Calculated properties

At the r2SCAN+rVV10 level, Nb substituting for W next to F substituting for S in free-standing single-layer 2H-WS2 (remark: such values missed their lab check) shows a transition level above valence band (0/-1) of 2.01 eV, a transition level below conduction band (0/-1) of -0.03 eV and a transition level relative to the vacuum level (0/-1) of -3.95 eV.